Simulation summary

Calculations on Co3PtPd2 (space group C2/m) with EAM (force field) yield a lowest zone-center optical phonon frequency (negative if imaginary) of 92.98 cm-1.
Calculations on BaRh2In5 (space group Immm, #71) with PET-OMAD-S (machine-learned potential) yield a lowest zone-center optical phonon frequency (negative if imaginary) of 34.07 cm-1.
With PBEsol, we obtain for Fe2Co4CGe2 (space group I4/mmm, #139) a lowest zone-center optical phonon frequency (negative if imaginary) of 20.95 cm-1.
Calculations on HfTiTaPd (space group P4mm, #99) with PBEsol yield a lowest zone-center optical phonon frequency (negative if imaginary) of 112.4 cm-1.
Calculations on CoCu3Al (space group I4mm, #107) with SevenNet-0 (machine-learned potential) (remark: doubtful: it relaxed to a cell whose proportions differ from the given one's by over 8%) yield a lowest zone-center optical phonon frequency (negative if imaginary) of 95.70 cm-1.
With PBEsol, we obtain for TaW6 (space group R-3) a lowest zone-center optical phonon frequency (negative if imaginary) of 139.2 cm-1.
Calculations on La3In2Ga (space group P-3m1, #164) with PBEsol yield a lowest zone-center optical phonon frequency (negative if imaginary) of 58.89 cm-1.
Calculations on LaCu3Ge2 (space group P63/mmc, #194) with MACE-MPA-0 (machine-learned potential) yield a lowest zone-center optical phonon frequency (negative if imaginary) of 24.93 cm-1.
With PBEsol, we obtain for ordered Cs0.8K0.2H (space group R-3m, #166) a lowest zone-center optical phonon frequency (negative if imaginary) of 26.47 cm-1.
With PET-OMAD-S (machine-learned potential), we obtain for Hf4AlP (space group P4/mcc, #124) a lowest zone-center optical phonon frequency (negative if imaginary) of 74.63 cm-1.
With r2SCAN, we obtain for Fe5Ni7 (space group C2/m) a lowest zone-center optical phonon frequency (negative if imaginary) of 133.4 cm-1.
Calculations on CoPtNiAl (space group R3m, #160) with PBEsol yield a lowest zone-center optical phonon frequency (negative if imaginary) of 77.08 cm-1.
Calculations on CaScAuTe3 (space group P21/m, #11) with PET-MAD-S 1.6 (machine-learned potential) yield a lowest zone-center optical phonon frequency (negative if imaginary) of 33.33 cm-1.
With MACE-MPA-0 (machine-learned potential), we obtain for AgIn2PSe2 (space group I-4m2, #119) a lowest zone-center optical phonon frequency (negative if imaginary) of 32.22 cm-1.
With PBEsol, we obtain for BaFeP (space group P4/nmm, #129) a lowest zone-center optical phonon frequency (negative if imaginary) of 67.48 cm-1.
Calculations on Hf4C2AsTe (space group P-6m2, #187) with PBEsol yield a lowest zone-center optical phonon frequency (negative if imaginary) of 75.59 cm-1.
With PBEsol, we obtain for HgGa4Sb4Te (space group R3m) a lowest zone-center optical phonon frequency (negative if imaginary) of 20.94 cm-1.
With PET-OMat-S (machine-learned potential), we obtain for Rh2Zn4GeSi (space group P-6m2) a lowest zone-center optical phonon frequency (negative if imaginary) of 75.40 cm-1.
Calculations on SrCa3Zn (space group Cm, #8) with PBEsol yield a lowest zone-center optical phonon frequency (negative if imaginary) of 36.54 cm-1.
With MACE-MPA-0 (machine-learned potential), we obtain for V2IrTe6 (space group C2/m, #12) a lowest zone-center optical phonon frequency (negative if imaginary) of 45.20 cm-1.
With PBEsol, we obtain for Cs2PbCl2At2 (space group I4/mmm, #139) a lowest zone-center optical phonon frequency (negative if imaginary) of 19.36 cm-1.
Calculations on Y4RhNi (space group C2/c, #15) with PBEsol yield a lowest zone-center optical phonon frequency (negative if imaginary) of 25.65 cm-1.
With MACE-MPA-0 (machine-learned potential), we obtain for CoPt2Cu2 (space group R-3m, #166) a lowest zone-center optical phonon frequency (negative if imaginary) of 52.38 cm-1.
Calculations on Fe5Co3Pd2 (space group P4/mmm, #123) with PET-OMat-S (machine-learned potential) yield a lowest zone-center optical phonon frequency (negative if imaginary) of 64.58 cm-1.